{"formula": "rhombohedral Rb4MgF6", "sg": "R-3c", "xc": "DFT-r2SCAN", "mh (∥ ab) [m0]": 31, "mh* along c [m0]": 13}
{"formula": "Sc2InAl", "sg": "Cmmm", "xc": "DFT-r2SCAN", "unscreened Drude plasma frequency ħω_p [eV]": 3.83, "minimum unscreened plasma energy over polarizations [eV]": 3.75, "position of the lowest plasmon resonance [eV]": 13.57, "solar absorptance of an opaque sample [%]": 47, "fraction of daylight transmitted by a 10-nm-thick film [%]": 27, "hyperbolic bandwidth [eV]": 0.00}
{"formula": "Mg4In7Ga", "sg": "P-1", "xc": "DFT-r2SCAN", "electric field gradient (EFG) Vzz at gallium nuclei [×10²¹ V/m²]": 3.75, "asymmetry parameter η of the Ga EFG tensor": 0.30, "unsigned quadrupole coupling constant (QCC) of Ga [MHz]": 15.5, "max. NQR freq. (Ga) [MHz]": 7.87}
{"formula": "Sc4TaCo5", "sg": "P4/mmm", "xc": "DFT-r2SCAN", "stiffness matrix element C11 [GPa]": 225, "stiffness matrix element C12 [GPa]": 70.2, "stiffness matrix element C13 [GPa]": 65.4, "stiffness matrix element C33 [GPa]": 207, "stiffness matrix element C44 [GPa]": 67.1, "stiffness matrix element C66 [GPa]": 70.0}
{"formula": "tetragonal La3MnN5", "sg": "I4/mcm", "xc": "DFT-r2SCAN", "magnetization M [μB/atom]": 0.1}
{"formula": "trigonal Y2SiI2", "sg": "P-3m1", "xc": "DFT-HSE06", "theoretical minimum direct energy gap [eV]": 0.88, "theoretical fundamental gap including spin–orbit effects [eV]": 0.33, "theoretical minimum direct band gap with spin-orbit coupling [eV]": 0.88}
{"formula": "CaCrO(AsO4)", "sg": "C2/c", "xc": "r2SCAN+U", "magnetization M [μB/atom]": 0.0}
{"formula": "tetragonal Ba2CuScO4", "sg": "P4/mmm", "xc": "r2SCAN shifted to the HSE06 gap", "ordinary refractive index at 589 nm": 2.09, "refractive index along the c axis at 589 nm": 2.11}
{"formula": "monoclinic ordered Sc3GeTe1.5Se0.5", "sg": "C2/m", "xc": "DFT-r2SCAN", "plasma frequency [eV]": 3.23, "RMS Fermi velocity [×10⁵ m/s]": 4.84, "ρλ [×10⁻¹⁶ Ω m²]": 23.8, "min. plasma freq. [eV]": 2.57, "ħω_p (max) [eV]": 3.61, "ρ0λ along the best axis [×10⁻¹⁶ Ω m²]": 19.2}
{"formula": "BaSrSi4", "sg": "Pnma", "xc": "r2SCAN shifted to the HSE06 gap", "RI (long-wavelength limit)": 3.46, "ε∞": 12.0, "n(589 nm)": 4.39, "long-wavelength refractive-index anisotropy": 0.050, "birefringence (λ = 589 nm)": 0.655, "direct optical absorption onset E_onset at 1 μm⁻¹ [eV]": 1.39}
{"formula": "CsNpPuCl6", "sg": "P-31c", "xc": "r2SCAN+U", "cell volume per atom [Å³ per atom]": 39}
{"formula": "Li2MnF6", "sg": "P-3m1", "xc": "r2SCAN+U shifted to the HSE06 gap", "direct optical absorption onset E_onset at 1 μm⁻¹ [eV]": 5.43, "theoretical absorption onset relative to the band gap [eV]": 0.30, "direct optical absorption onset E_onset at 10 μm⁻¹ [eV]": 5.63, "589 nm absorption coefficient due to k-conserving transitions [per μm]": 0.00, "η_max of an ideal 0.5 μm thick solar cell (direct transitions only) [%]": 0.0}
{"formula": "CaYAuZn", "sg": "P4mm", "xc": "DFT-r2SCAN", "shear modulus μ [GPa]": 29.6, "Young's modulus (Y) [GPa]": 75.4, "Poisson coefficient": 0.27, "mass density [g/cc]": 6.93, "hydrostatic bulk modulus [GPa]": 55.7, "universal anisotropic index": 0.13}
{"formula": "orthorhombic SrMnO2Cl", "sg": "Cmcm", "xc": "r2SCAN+U", "shortest Mn–O distance [Å]": 1.88, "shortest Sr–O distance [Å]": 2.52, "shortest Mn–Cl distance [Å]": 2.94}
{"formula": "monoclinic CaAu3InAl", "sg": "C2/c", "xc": "DFT-r2SCAN", "cell volume per atom [Å³ per atom]": 22}
{"formula": "LaNi3PdGa", "sg": "P2/m", "xc": "DFT-r2SCAN", "plasma frequency [eV]": 3.45, "RMS Fermi velocity [×10⁵ m/s]": 4.29, "ρλ [×10⁻¹⁶ Ω m²]": 19.2, "min. plasma freq. [eV]": 2.66, "ħω_p (max) [eV]": 4.10, "ρ0λ along the best axis [×10⁻¹⁶ Ω m²]": 14.6}